{"compound": "tetragonal bismuthyl bromide", "space_group": "P4/nmm", "method": "vdW-DF-cx", "remark": "doubtful: it relaxed to a cell whose proportions differ from the given one's by over 8%", "calculated bandgap energy [eV]": 2.0, "lab value": "optical gap = 2.72 eV (powder, Kubelka-Munk plot, indirect (exponent 1/2), UV-vis diffuse reflectance)"}
{"compound": "Y2V2O7", "space_group": "Fd-3m", "method": "r²SCAN", "V/N [Å3/atom]": 11}
{"compound": "Cs2CuBiCl6", "space_group": "I4/mmm", "system": "on the lattice of Cs2CuAuCl6", "method": "r²SCAN", "calculated E_g (direct) [eV]": 1.994}
{"compound": "Se1 Te2 Zn3", "space_group": "C222", "system": "-1.5% biaxial strain in the (001) plane", "method": "GLLB-SC", "reciprocal of the direction-averaged inverse hole effective mass [m₀]": 0.326}